r²SCAN+rVV10 run on slab of AlN(0001) passivated with NH2 on ¾ of its uppermost Al atoms and NH3 on the remaining ¼, at an added HCl coverage of 6.0 per nm², 1.00 nm² cell (remark: from a provisional projection; the polar slab has an unscreened field) finished: mean H-N ICOHP (added H bonded to 1 N) = -8.62 eV, mean H-N bond order ICOBI (added H bonded to 1 N) = 0.80
r²SCAN+rVV10 run on GaN(10-10) (one NH2 per top Ga, one H per top N) after HF adsorption of 6.1 nm⁻², 0.99 nm² cell (remark: from a provisional projection) finished: mean H-N ICOHP (added H bonded to 1 N) = -8.87 eV, mean H-N bond order ICOBI (added H bonded to 1 N) = 0.85